First-principles data

zirconium (Zr) (space group Fm-3m, #225); r2SCAN; density 6.49 g cm⁻³; E_coh per atom 5.62 eV per atom; density of states at the Fermi level 1.431 per eV per atom; vs measured: Zr (P63/mmc): cohesive energy 609 kJ/mol (atomisation enthalpy); Zr (hcp, P63/mmc): density 6.49 g/cm³ (298 K)
Sc5Te (space group P4/mmm); r2SCAN; density 4.05 g cm⁻³; decomposition energy (negative if stable) 87 meV/atom; E_coh per atom 4.11 eV per atom; density of states at the Fermi level 0.92 per eV per atom
Freon 116 (C2F6) (space group C2/m, #12); r²SCAN+rVV10; density 2.49 g cm⁻³; decomposition energy (negative if stable) 66 meV/atom; E_coh per atom 4.43 eV per atom
AlO3Si (space group P-31m, #162); r²SCAN+rVV10; density 3.20 g cm⁻³; decomposition energy (negative if stable) 88 meV/atom; E_coh per atom 6.40 eV per atom
SiTi8 (space group C2/m, #12); r2SCAN; density 4.54 g cm⁻³; decomposition energy (negative if stable) 92 meV/atom; E_coh per atom 4.83 eV per atom; density of states at the Fermi level 0.82 per eV per atom
GeN2Y3 (space group P6_3/mmc, #194); LDA; density 6.05 g cm⁻³; decomposition energy (negative if stable) 74 meV/atom; density of states at the Fermi level 0.18 per eV per atom
CdIn2N4Sn (space group I-42m, #121); r2SCAN; density 6.88 g cm⁻³; decomposition energy (negative if stable) 71 meV/atom; E_coh per atom 3.52 eV per atom; density of states at the Fermi level 0.00 per eV per atom
Sr2Pt2Al (space group C2/c); r2SCAN; density 8.29 g cm⁻³; decomposition energy (negative if stable) -22 meV/atom; E_coh per atom 4.68 eV per atom; density of states at the Fermi level 0.27 per eV per atom